CrNdOSe2 (C2/m) by r²SCAN (remark: 4f moments left out; the magnetic order is undecided) -> largest atomic moment 2.93 μB, magnetisation 0.00 T, lead of parallel spins over the best other order -4 meV per magnetic atom
K2CoV2O7 (P-421m) by r²SCAN+U (remark: the magnetic order is undecided) -> largest atomic moment 2.50 μB, magnetisation 0.18 T, lead of parallel spins over the best other order 0.0 meV per magnetic atom
WTaO3F3 (R3m) by r²SCAN -> largest atomic moment 0.63 μB, magnetisation 0.00 T, size of the spin polarisation at Fermi level 0.00 %, lead of parallel spins over the best other order -63 meV per magnetic atom
CuPdO2 (P42/mmc) by r²SCAN+U -> largest atomic moment 0.62 μB, magnetisation 0.00 T, lead of parallel spins over the best other order -52.2 meV per magnetic atom
PdNiFe2 (P4/mmm) by r²SCAN -> largest atomic moment 3.11 μB, magnetisation 1.64 T, size of the spin polarisation at Fermi level 54 %, lead of parallel spins over the best other order 131 meV per magnetic atom
PaAu2Sn (P63/mmc) by r²SCAN -> largest atomic moment 0.89 μB, magnetisation 0.00 T, size of the spin polarisation at Fermi level 0.00 %, lead of parallel spins over the best other order -39 meV per magnetic atom
MoBO3 (R-3c) by r²SCAN -> largest atomic moment 1.74 μB, magnetisation 0.00 T, lead of parallel spins over the best other order -33 meV per magnetic atom
In2CaNaS4 (Imma) by r²SCAN -> largest atomic moment 0.23 μB, magnetisation 0.00 T, size of the spin polarisation at Fermi level 0.00 %, lead of parallel spins over the best other order -10 meV per magnetic atom